DFT results

Al2 Ir1 Mn2 Pt1 Ru2 (space group P-4m2, #115), fixed Mn2IrCo2PtAl2 cell | DFT (r2SCAN) | polycrystalline shear wave velocity 3.371 km/s | Debye temperature from elastic constants 476.3 K
CePt2Zn3 (space group P6/mmm), -2% biaxial strain in the (0001) plane | DFT-PBEsol | lattice constant a 5.158 Å | unit cell dimension c 4.363 Å | ρ_calc 12.00 g/cm^3 | average nearest-neighbour interatomic distance 2.666 Å | min. Zn–1NN distance 2.579 Å | d_max from Zn to its first coordination shell 2.641 Å